DFT results

Q: What does HSE06 give for a Cu_{Hf} center in m-hafnium oxide (net spin 1 μB at charge 0 and 2 μB at charge -1, in a metastable form at charge 0) (remark: the same atoms are lower as another defect; may be a broken-symmetry spin state; the spin is unsure; the host also self-traps holes; such energies were too low in their lab check)?
A: The vertical photoionization energy for hole emission from charge state 0 is 1.82 eV.

Task: estimate the HISS result for a Ru_{Zr} center in monoclinic zirconia (net spin 2 μB at charge +2 and 3 μB at charge +1) (remark: the spin is unsure; a lower electronic state was found; the host also self-traps holes; such values missed their lab check).
Answer: vertical photoionization energy for hole emission from charge state +2 2.32 eV